Computed values

Formula & Symmetry & Case & Functional & Result \\
\hline
(0001)-oriented Bi$_{5}$OPb$_{15}$Tl$_{7}$ surface & R3m & - & r2SCAN+rVV10 & surface energy 0.42 J/m2 \\
Y11Ta4TcO28 & P1 & - & DFT-r2SCAN & bulk modulus 161 GPa \\
(0001)-oriented 1T-cobalt diselenide surface & - & non-spin-polarized & r2SCAN+rVV10 & surface energy 0.36 J/m2 \\
(110)-oriented GeSr$_{4}$Te$_{2}$ surface & Pbam & - & r2SCAN+rVV10 & surface energy 0.55 J/m2 \\
N$_{9}$Sc$_{5}$Zn$_{6}$ & P-3m1 & - & DFT-r2SCAN & calculated least direct gap 1.17 eV \\
GeIrY & Pnma & - & DFT-r2SCAN & volume 18.7 Å³/atom \\
GeLu$_{7}$Nb$_{7}$O$_{32}$W & P2 & - & DFT-r2SCAN & calculated band gap 2.13 eV \\
(001)-oriented RhRu$_{3}$ surface & Amm2 & - & DFT-r2SCAN & surface energy 3.06 J/m2 \\
Ga$_{2}$Ni$_{2}$Si & P3m1 & - & revTPSS & volume 13.0 Å³/atom \\
O$_{4}$SbSc & Pnc2 & - & r2SCAN+rVV10 & magnetic moment 0.00 μB/atom \\
(101)-oriented Ge$_{3}$Sn surface & P-4m2 & - & DFT-r2SCAN & surface energy 0.93 J/m2 \\
TaOsIrZn & F-43m & - & DFT-r2SCAN & magnetic moment 0.00 μB/atom \\
Be$_{2}$MgTe$_{4}$Zn & I-4 & - & DFT-HSE06 & calculated least direct gap 2.89 eV \\
AlInSi$_{2}$Te$_{6}$ & I4/mcm & - & r2SCAN+rVV10 & density 4.66 g/cm³; energy above competing phases 104 meV/atom; cohesive energy 3.29 eV/atom \\
MnSiTe$_{3}$ & R-3 & - & DFT-r2SCAN & formation energy -0.30 eV/atom \\
AgIn$_{2}$MgO$_{12}$V$_{3}$ & C2/c & - & DFT-PBEsol & bulk modulus 78 GPa \\
Sc5O7 & C2/m & (101) surface & DFT-r2SCAN & surface energy 1.28 J/m2 \\
Cd$_{2}$FO$_{4}$P & Pnnm & - & DFT-HSE06 & formation energy -1.98 eV/atom \\
O$_{13}$Pb$_{5}$V$_{3}$ & P-1 & - & r2SCAN+U & shear modulus 24 GPa; Young's modulus 64 GPa \\
(001)-oriented CsScTe$_{2}$ThY surface & P4mm & alternative termination & DFT-r2SCAN & surface energy 0.46 J/m2 \\
(11-1)-oriented O$_{4}$ThZr surface & P2/c & - & DFT-r2SCAN & surface energy 0.99 J/m2 \\
Ge$_{3}$Th$_{5}$ & P6$_{3}$/mcm & - & DFT-r2SCAN & formation energy -0.65 eV/atom \\
Ca2Sc5O9 & C2/m & (20-1) surface & DFT-r2SCAN & surface energy 1.51 J/m2 \\
zinc metagermanate (ZnGeO$_{3}$) & C2/c & - & G0W0 with spin-orbit coupling & calculated band gap 4.60 eV \\